Calculated properties

compound & symmetry & case & method & remark & result & measured \\
\hline
KLuZnTe3 & Cmcm & - & AMSET without the carriers' screening of phonons (r2SCAN's bands fitted to HSE06's, with spin-orbit coupling) & - & hole mobility at 600 K (AMSET) 14 cm²/(V s); (S²σ)_max for hole doping (AMSET, T = 600 K) 4.8 μW/(cm K²); Seebeck coefficient calculated with AMSET at 600 K and a hole concentration of 10¹⁹ cm⁻³ 334 uV/K; p-type zT_max at 600 K for an assumed κ_lat 0.23; AMSET-calculated p-type mobility at 600 K along the axis with the second-highest mobility 13 cm²/(V s); Fröhlich scattering rate for holes in the pristine material at 600 K 259.6 per ps & - \\
SrTi2Bi2O & P4/mmm & - & r2SCAN+rVV10 & - & total magnetic moment per atom 0.00 Bohr magnetons per atom & - \\
In2GaSn & P4/mmm & - & r2SCAN+rVV10 & - & shear modulus G 7 GPa; E-modulus 19 GPa & - \\
Ca4YO(BO3)3 & Cm & - & Boltzmann equation in the hybrid HSE06 & - & wave-like tunneling fraction of κ_L at 300 K from the Boltzmann transport equation with HSE06 33.97 %; max-to-min anisotropy ratio of the phonon thermal conductivity at 300 K from HSE06 BTE calculations 1.32; phonon thermal conductivity κ_ph in the direction where it is lowest, from the Boltzmann equation with HSE06 at 300 K 1.61 W/m·K; HSE06 mean relative line width of the phonon modes at 300 K from the Peierls-Boltzmann equation 5.74 %; HSE06 lattice thermal conductivity κ_lat at 300 K, averaged over x, y and z 1.79 W/m·K & thermal conductivity 2.6 W/(m K) (single crystal, along X, 293 K, along dielectric axis X) \\
La2Sn2O7 pyrochlore & - & temperature: 300 & HSE06 & - & HSE06 κ_ph(300 K) along the crystallographic c axis from the Peierls–Boltzmann equation 6.45 W/m·K & - \\
Pb2CrO5 & C2/m & - & HSE06 & - & calculated minimum direct band gap 3.30 eV; density 6.77 g cm⁻³; energy relative to competing phases -28 meV atom⁻¹ & density 7.073 g/cm³ (phoenicochroite, from unit cell, X-ray) \\
TlFeF6 & R-3 & - & r2SCAN & - & bulk modulus 24 GPa & - \\
Hg2ZnS3 & Cmc21 & - & strained cells' levels (r2SCAN, without spin-orbit coupling) & - & electron deformation potential 5.0 eV & - \\
double perovskite Ba2YReO6 & - & j: 0.1, double counting: following, bands: r2scan, kelvin: 600 & r2SCAN+DMFT at 600 K with J = 0.1 eV & - & sensitivity of the electrical resistivity to a factor-of-ten decrease in the assumed scattering rate 34 %; paramagnetic DMFT electronic thermal conductivity at 600 K 1.5 W/m·K & - \\
Ti3GeN & Cmcm & - & r2SCAN & - & phonon-limited resistivity at 300 K along the most conductive direction (r2SCAN, with any spin-orbit correction) 16.25 μΩ-cm & - \\
beta-Cu2V2O7 & C2/c & (011) slab & r2SCAN & - & E_vac − E_VBM 7.70 eV & - \\
HfTiGe4 & Amm2 & - & the Boltzmann equation for a metal (on r2SCAN's electron-phonon coupling, with PBEsol's spin-orbit correction) & - & electron MFP at 300 K (r²SCAN, incl. SOC correction if any) 8.7 nm; phonon-limited electrical resistivity at 300 K (r2SCAN, including any spin-orbit correction) 37.76 μΩ-cm; electrical resistivity of a square nanowire 8 nm wide at 300 K (r2SCAN, with any SOC correction) 52.8 μΩ-cm; Drude scattering time τ at 300 K 14.77 fs; resistivity anisotropy ρ_max/ρ_min (r2SCAN, with any spin-orbit correction) 3.63; phonon-limited resistivity at 300 K along the most conductive direction (r2SCAN, with any spin-orbit correction) 27.71 μΩ-cm & - \\
CaCu2Si & P63/mmc & - & r2SCAN & - & formation energy per atom -0.35 eV per atom & - \\
Cu2MgSiS4 & I-42m & - & r2SCAN+rVV10 & - & dn_avg/dP 3.32 10⁻³ per GPa; largest stress-optical coefficient 27.2 per TPa; maximum acousto-optic figure of merit M_2 for longitudinal waves 2.84 10⁻¹⁵ s³/kg; highest value of the Brillouin figure n⁷p²/(ρv) 281.8 10⁻⁹ m² s/kg & - \\
SrMg3SnN4 & Cm & - & Kwant, on bands from HSE06 with spin-orbit coupling & - & tunnelling current at a reverse bias of 0.3 V -3.07 log₁₀ of A/cm² & - \\
2H-YCuO2 & P63/mmc & - & DD-RSH-CAM with spin-orbit coupling & - & calculated E_g^dir − E_g (DD-RSH-CAM) 0.15 eV & - \\
KGaTe2 & I-42d & - & evGW0 from r2SCAN & - & smallest direct gap from eigenvalue self-consistent GW0 2.69 eV & - \\
YPdAg & Cmcm & - & r2SCAN+rVV10 & - & intraband plasma frequency for a-axis polarisation 4.77 eV; plasma frequency ω_p along b 3.62 eV; plasma energy along the c direction 4.35 eV; intraband plasma frequency maximised over crystal directions 4.77 eV & - \\
Cu2MgSnSe4 & I-42m & - & HSE06 & - & total magnetic moment per atom 0.00 Bohr magnetons per atom & - \\
Ho5Tl2Sb2 & Cmce & - & PBEsol & - & formation energy per atom -0.76 eV per atom & - \\
Sr2Ge3 & Cmcm & - & r2SCAN & - & rms group velocity of electrons at the Fermi energy 5.04 10⁵ m/s; intraband plasma frequency for a-axis polarisation 3.00 eV; plasma frequency ω_p along b 1.95 eV; plasma energy along the c direction 4.44 eV & - \\
Mg2VO3 & Immm & temperature: 300 & r2SCAN+U & without scattering by spins & lattice thermal conductivity along the most conductive direction at 300 K (BTE, r2SCAN+U) 38.71 W/m·K; orientation-averaged κ_ph at 300 K with all elements monoisotopic (Boltzmann transport, r2SCAN with a Hubbard U correction) 36.17 W/m·K; BTE-calculated LTC along the a axis at 300 K using r2SCAN+U 38.71 W/m·K; b-axis κ_L at 300 K from the phonon BTE with r2SCAN+U 33.57 W/m·K; c-axis lattice thermal conductivity at 300 K from the Boltzmann transport equation with r2SCAN+U 30.76 W/m·K & - \\
YbMg2Bi2 & P-3m1 & temperature: 300, mass of: Mg, mass: 61.0 & Boltzmann equation in r2SCAN, with Mg's mass set to 61 & without scattering by electrons & average lattice thermal conductivity at 300 K (BTE, r2SCAN) with the atomic mass of one element changed 2.84 W/m·K; lattice thermal conductivity along the most conductive direction at 300 K (BTE, r2SCAN, atomic mass of one element changed) 3.37 W/m·K; minimum over directions of the lattice thermal conductivity κ_l at 300 K from r2SCAN Boltzmann transport with mass substitution on one element 2.57 W/m·K; ratio of κ_ph along the most conductive direction to that along the least conductive at 300 K with one element assigned a different mass (Boltzmann transport, r²SCAN meta-GGA) 1.31; r2SCAN BTE isotope-pure κ_ph at T = 300 K, averaged over directions, with one element assigned a different mass 2.86 W/m·K; r2SCAN phonon thermal conductivity in the a direction at 300 K from Boltzmann transport theory with one element's mass artificially altered 2.57 W/m·K & - \\
Ti3AlO & Cmcm & - & r2SCAN & - & shear modulus G 88 GPa; E-modulus 223 GPa & - \\
Y3Mg2Os & Cmmm & - & r2SCAN & - & formation energy per atom -0.19 eV per atom & - \\
RbSbBrF3 & P-1 & - & phonons at Γ and the response to a field (r2SCAN+rVV10) & - & ε_s (AMSET input) 7.3; effective polar optical phonon energy 24 meV & - \\
ScSbS3 & Pnma & temperature: 300 & r2SCAN+rVV10 & - & r2SCAN-BTE phonon thermal conductivity at 300 K, maximised over all directions 5.31 W/m·K; lattice contribution to the thermal conductivity at 300 K (directional average, single isotope per element, r2SCAN + BTE) 2.67 W/m·K; r2SCAN BTE 4ph share of heat-carrying phonon scattering at T = 300 K 9.8 %; cutoff MFP giving half of the total lattice thermal conductivity at 300 K by the BTE with the r2SCAN meta-GGA 13.9 nm; lattice thermal conductivity along the a axis at 300 K from the Boltzmann transport equation with r2SCAN 1.52 W/m·K; phonon thermal conductivity along b at 300 K from r²SCAN Boltzmann transport calculations 5.31 W/m·K & - \\
Zr2S & Pnnm & - & r2SCAN & - & rms group velocity of electrons at the Fermi energy 2.24 10⁵ m/s; intraband plasma frequency for a-axis polarisation 1.59 eV; plasma frequency ω_p along b 1.63 eV; plasma energy along the c direction 2.52 eV & - \\
Cu7Al & Fm-3m & - & r2SCAN & - & phonon-limited resistivity at 300 K along the most conductive direction (r2SCAN, with any spin-orbit correction) 3.53 μΩ-cm & - \\
Ni2InNbO6 & R3 & - & r2SCAN+U & - & formation energy per atom -2.02 eV per atom & - \\
Sc5Zr3N8 & R-3m & - & PBEsol & - & intrinsic resistivity at 300 K 10.7 μΩ-cm & - \\
SrRhP & P213 & (201) slab & r2SCAN & - & work function φ 3.51 eV & - \\